Computed values

We ran B2GP-PLYP-D3(BJ)//ωB97X-D3(BJ) on the gas-phase DEA channel HfCl3(NiPr2) + e⁻ → HfCl3 + NiPr2⁻ (remark: not checked against measurements) and found that its thermochemical threshold at 0 K is 3.75 eV.